{"formula": "Cu solute at the Σ7(321)[-111] STGB of fcc Al", "case": "solute at the Al site with the most free volume, 1 atom per 1.19 nm²", "xc": "r²SCAN", "remark": "this method missed its lab check", "E_seg vs. substitutional solute in bulk Al (E_seg < 0: segregation favored) [eV]": 0.22}